First-principles data

## a-In–Ga–Zn–O with cation ratio In:Ga:Zn = 1:4:1, In atom (neighbours O at 2.07, 2.17, 2.27, 2.32 and 2.46 Å; H at 1.75 Å; nearest metal Ga at 2.98 Å; 1.75 Å from the defect) at interstitial H (charge -1; as H on metal; nearest metals In at 1.7 Å, Ga at 2.6 Å, In at 2.7 Å, Ga at 2.8 Å and Zn at 2.8 Å)
r²SCAN results
remark: not checked against measurements; a learned potential made the glass; usually not the lowest form at this charge; without the cell's charged background, about 0.2 eV higher per unit of positive charge; with the core hole its sign may differ
initial-state In 1s binding-energy shift (relative to its element's mean in the defect-free film): -0.32 eV
initial-state In 1s binding-energy shift (relative to the same atom without the defect): -0.74 eV

## amorphous oxide of In and Zn in the atomic ratio 2:1, In atom (bonded to 4 O; to 5 O without the defect; 2.83 Å from the defect) at an O vacancy (charge +2; the missing O was bonded to 2 In and 1 Zn; nearest metals In at 2.4 Å, Zn at 2.6 Å, In at 2.8 Å, In at 3.0 Å and In at 3.1 Å)
r²SCAN results
remark: not checked against measurements; a learned potential made the glass; without the cell's charged background, about 0.2 eV higher per unit of positive charge; with the core hole its sign may differ
initial-state In 1s binding-energy shift (relative to its element's mean in the defect-free film): 0.25 eV
initial-state In 1s binding-energy shift (relative to the same atom without the defect): 0.24 eV